When CuCd2(PO4)2 (space group P-1) is calculated with r²SCAN+U, the average QTAIM atomic volume of Cu is 11.4 Å^3, the average QTAIM atomic volume of Cd is 15.3 Å^3, the average QTAIM atomic volume of P is 2.8 Å^3 and the average QTAIM atomic volume of O is 14.5 Å^3.
We ran r²SCAN on tetragonal AgCaSr2 (space group P4mm) and found that its average QTAIM atomic volume of Sr is 37.3 Å^3, its average QTAIM atomic volume of Ca is 34.1 Å^3 and its average QTAIM atomic volume of Ag is 47.6 Å^3.
When orthorhombic Sn3Zn3La2 (space group Pmmm) is calculated with r²SCAN, the average QTAIM atomic volume of La is 22.8 Å^3, the average QTAIM atomic volume of Zn is 20.8 Å^3 and the average QTAIM atomic volume of Sn is 29.6 Å^3.
When tetragonal Pd7MnSb2Te2 (space group I4/mmm) is calculated with r²SCAN, the average QTAIM atomic volume of Mn is 11.2 Å^3, the average QTAIM atomic volume of Pd is 18.0 Å^3, the average QTAIM atomic volume of Sb is 24.9 Å^3 and the average QTAIM atomic volume of Te is 27.2 Å^3.
We ran r²SCAN+rVV10 on monoclinic Mo6MgTe6 (space group C2/m) and found that its average QTAIM atomic volume of Mg is 6.8 Å^3, its average QTAIM atomic volume of Mo is 15.3 Å^3 and its average QTAIM atomic volume of Te is 38.3 Å^3.
When monoclinic Bi2GaMg3 (space group C2/m) is calculated with r²SCAN+rVV10, the average QTAIM atomic volume of Mg is 7.6 Å^3, the average QTAIM atomic volume of Ga is 29.8 Å^3 and the average QTAIM atomic volume of Bi is 46.2 Å^3.
We ran r²SCAN+rVV10 on monoclinic C10H14O2 (space group P2_1) and found that its average QTAIM atomic volume of C is 9.7 Å^3, its average QTAIM atomic volume of H is 6.2 Å^3 and its average QTAIM atomic volume of O is 15.9 Å^3.
We ran r²SCAN on Ge2O3F2 (space group P-1) and found that its average QTAIM atomic volume of Ge is 6.0 Å^3, its average QTAIM atomic volume of O is 11.4 Å^3 and its average QTAIM atomic volume of F is 11.1 Å^3.
When Ba2CoSi2O7 (space group C2/c) is calculated with r²SCAN+U, the average QTAIM atomic volume of Ba is 24.8 Å^3, the average QTAIM atomic volume of Co is 11.3 Å^3, the average QTAIM atomic volume of Si is 2.9 Å^3 and the average QTAIM atomic volume of O is 16.2 Å^3.
When monoclinic Ir3NiLa6 (space group P2_1/m) is calculated with r²SCAN, the average QTAIM atomic volume of La is 26.1 Å^3, the average QTAIM atomic volume of Ir is 34.6 Å^3 and the average QTAIM atomic volume of Ni is 29.4 Å^3.
When tetragonal GaZnCa6 (space group I4/mmm) is calculated with r²SCAN, the average QTAIM atomic volume of Ca is 28.3 Å^3, the average QTAIM atomic volume of Zn is 46.3 Å^3 and the average QTAIM atomic volume of Ga is 49.6 Å^3.
When tetragonal Zn4AgPt5 (space group P4/mmm) is calculated with r²SCAN, the average QTAIM atomic volume of Pt is 18.1 Å^3, the average QTAIM atomic volume of Ag is 14.9 Å^3 and the average QTAIM atomic volume of Zn is 10.0 Å^3.
We ran r²SCAN+rVV10 on triclinic C26H30N2NiO4P2S4 (space group P-1) and found that its average QTAIM atomic volume of N is 12.2 Å^3, its average QTAIM atomic volume of H is 6.3 Å^3, its average QTAIM atomic volume of Ni is 10.2 Å^3, its average QTAIM atomic volume of C is 10.8 Å^3, its average QTAIM atomic volume of P is 6.7 Å^3 and its average QTAIM atomic volume of O is 15.0 Å^3.
We ran r²SCAN on LaRhTe (space group P63/mmc) and found that its average QTAIM atomic volume of La is 22.1 Å^3, its average QTAIM atomic volume of Rh is 23.4 Å^3 and its average QTAIM atomic volume of Te is 28.2 Å^3.
When cubic GaNd3 (space group Pm-3m) is calculated with r²SCAN, the average QTAIM atomic volume of Nd is 26.5 Å^3 and the average QTAIM atomic volume of Ga is 34.5 Å^3.
We ran r²SCAN on TlNO3-II and found that its average QTAIM atomic volume of Tl is 28.3 Å^3, its average QTAIM atomic volume of N is 5.1 Å^3 and its average QTAIM atomic volume of O is 14.0 Å^3.
We ran r²SCAN on Hf2RhIr (space group Cmcm) and found that its average QTAIM atomic volume of Hf is 12.9 Å^3, its average QTAIM atomic volume of Rh is 20.4 Å^3 and its average QTAIM atomic volume of Ir is 24.8 Å^3.
We ran r²SCAN on monoclinic Ag2MgSr2 (space group C2/m) and found that its average QTAIM atomic volume of Sr is 23.9 Å^3, its average QTAIM atomic volume of Mg is 13.7 Å^3 and its average QTAIM atomic volume of Ag is 44.0 Å^3.
When rhombohedral Zn16RuLa2 (space group R3m) is calculated with r²SCAN, the average QTAIM atomic volume of La is 22.3 Å^3, the average QTAIM atomic volume of Ru is 18.6 Å^3 and the average QTAIM atomic volume of Zn is 15.3 Å^3.
When orthorhombic GaAu4Ag (space group Imma) is calculated with r²SCAN, the average QTAIM atomic volume of Ag is 16.0 Å^3, the average QTAIM atomic volume of Au is 19.1 Å^3 and the average QTAIM atomic volume of Ga is 12.7 Å^3.
We ran r²SCAN on Zr5Rh4Zn (space group P4/mmm) and found that its average QTAIM atomic volume of Zr is 14.1 Å^3, its average QTAIM atomic volume of Rh is 22.0 Å^3 and its average QTAIM atomic volume of Zn is 19.2 Å^3.
We ran r²SCAN on orthorhombic RuK2O4 (space group Pnma) and found that its average QTAIM atomic volume of K is 19.8 Å^3, its average QTAIM atomic volume of Ru is 12.6 Å^3 and its average QTAIM atomic volume of O is 18.3 Å^3.
We ran r²SCAN+U on tetragonal VCs3OF5 (space group I4mm) and found that its average QTAIM atomic volume of Cs is 35.2 Å^3, its average QTAIM atomic volume of V is 6.9 Å^3, its average QTAIM atomic volume of O is 17.6 Å^3 and its average QTAIM atomic volume of F is 15.9 Å^3.
When Tl4PdP2S8 (space group P-1) is calculated with r²SCAN+rVV10, the average QTAIM atomic volume of Tl is 29.5 Å^3, the average QTAIM atomic volume of Pd is 17.6 Å^3, the average QTAIM atomic volume of P is 10.1 Å^3 and the average QTAIM atomic volume of S is 26.9 Å^3.